Computed values

HSE06 run on SnGePb6 (P3m1) finished: incompressibility = 33 GPa
PBEsol run on Ca₃Sn (Pm3̄m) (remark: without LO-TO splitting) finished: top zone-centre optical mode = 222 cm⁻¹